Computed values

4H-SiC, Pb_C, 4H, hexagonal carbon site, neutral charge state, defect density 1e20 cm⁻³
functional: PBEsol (partly with r2SCAN force constants) + T-matrix and Boltzmann transport
remark: the same calculation in r2SCAN missed its lab check; from a small supercell, whose images affect the defect strongly
in-plane (⊥ c) lattice thermal conductivity at 300 K: 120 W/m·K
κL ∥ c at 300 K: 109 W/m·K